Simulation summary

r2SCAN meta-GGA predicts that Heusler Pd2ZrAl [Fm-3m] has a computed band gap of 0.00 eV. Experiment gives Pd2ZrAl (Fm-3m) a band gap of 0 eV (Heusler, a metal, no gap). r2SCAN meta-GGA gives NiPt3Si4 [#6] a plasma energy in r2SCAN of 4.49 eV, a resistivity at 300 K of a square wire 8 nm wide in r2SCAN of 31.0 μΩ cm, a phonon-limited resistivity at 77 K by Ziman's formula of 3.60 μΩ cm, a Drude lifetime of the electrons at 300 K in r2SCAN of 11.0 fs, a rise of the phonon-limited resistivity with temperature at 300 K in r2SCAN of 0.368 % per K and a ratio of the highest to the lowest resistivity by direction in r2SCAN of 1.69.